First-principles data

At the r2SCAN+rVV10 level, the reaction O-Zr(NEtMe)(OH)2* + H2O → O-Zr(OH)3* + HNEtMe (co-reactant's ligand exchange; following O-H* + Zr(NEtMe)4 → O-Zr(NEtMe)3* + HNEtMe and then O-Zr(NEtMe)3* + H2O → O-Zr(NEtMe)2(OH)* + HNEtMe and then O-Zr(NEtMe)2(OH)* + H2O → O-Zr(NEtMe)(OH)2* + HNEtMe; the grafted Zr is bonded to one O and one OH of the surface) on α-cristobalite SiO₂(101) with a single-silanol surface concentration of 4.9 × 10¹⁴ cm⁻² (lateral cell size 1.63 nm²) (remark: charges from the smooth valence density) shows an AIM charge of the reacting Zr atom in the transition structure of 2.65 e, an AIM charge of the reacting N atom in the transition structure of -1.29 e, an AIM charge of the reacting O atom in the transition structure of -1.32 e and an AIM charge of the reacting H atom in the transition structure of 0.60 e. According to PBEsol on HSE06 geometries, the gold–chromium complex (Au_Si–Crᵢ) in silicon (charge 0, spin 3/2, about C3v symmetry, nucleus: Si with 4 Si at 2.36 to 2.42 Å and 1 Cr at 2.75 Å, 2.75 Å from the atom with the most spin, mean of 3 alike) (remark: may be spin-contaminated; sensitive to the k-mesh; the isotropic part lacks core polarization) has a ²⁹Si a_iso of 1.48 MHz and a ²⁹Si anisotropic hyperfine parameter b (with A∥ = a + 2b) of -2.19 MHz. According to HSE06-D3(BJ)//r2SCAN+rVV10 with a ωB97M-V cluster correction, the etch step (*N)2(*NH)SiCl + HCl(g) → (*N)(*NH)SiCl2 + *NH (HCl breaking the Si-N back bond (to *N)) on (0001) surface of β-Si₃N₄ terminated by NH₂ (6.0 nm⁻²) and NH (6.0 nm⁻²) (1.50 nm² slab model) (remark: not checked against measurements) has an E_rxn (product minus isolated reactants) of 2.00 eV. At the r2SCAN on HSE06 geometries level, tellurium incorporated on the oxygen sublattice (Te_O) in zinc oxide (charge +1, spin 1/2, about C1 symmetry, nucleus: O with 4 Zn at 1.95 to 1.99 Å, 3.42 Å from the atom with the most spin) shows a quadrupolar coupling constant χ of oxygen-17 of -1.04 MHz and a site spin magnetisation (Voronoi-cell integration) of 0.039 electrons.